Calculated properties

interstitial O near the Al2O3/Al0.25Ga0.75N(0001) interface, 0.9 Å into the amorphous Al2O3 from interface 1, the Ga face, (0001), of Al0.25Ga0.75N against Al2O3, bonded to 3 Al at charge +1, bonded to 3 Al at charge -2, Fermi level at the VBM of Al0.25Ga0.75N, against O2 molecules by HSE06 (remark: one site in one model; the defect moves or rebonds away from this site; its depth differs with its charge; not checked against measurements) -> formation energy for a defect charge of +1 0.02 eV
N substituting for O near the a-Al2O3/a-InGaZnO4 interface, 2.7 Å into the amorphous InGaZnO4 from interface 2, at a site bonded to 1 Ga + 2 In + 1 Zn, Fermi level at the VBM of amorphous InGaZnO4, against N2 molecules and O2 molecules by HSE06 (remark: one site in one model; the defect moves or rebonds away from this site; not converged with the cell's size; an unsure charge correction; not checked against measurements) -> formation energy for a defect charge of +5 -5.91 eV, formation energy for a defect charge of +4 -4.58 eV
TaF adsorbed on Si-terminated TaSi2(10-12) precovered with 15.7 Si per nm², 1.53 nm² cell by r2SCAN+rVV10//rev-vdW-DF2 (remark: the same calculation in rev-vdW-DF2 missed its lab check on clean surfaces; the layer has a lower arrangement that the search missed; the layer is metastable) -> ΔE_f (vs. Ta(s), HF(g), H2(g)) -2.45 eV
OOH on CO-precovered Ir(111) (7.8 CO/nm²), 1.03 nm² cell by rev-vdW-DF2 (remark: this method missed its lab check on clean surfaces; the layer rearranges into a higher form than its reference, and a lower one may exist; an adsorbed state may be short-lived) -> E_form using H2O gas and H2 gas as references 3.55 eV, change in E_ads with respect to the pristine surface (positive = less strongly bound) 0.31 eV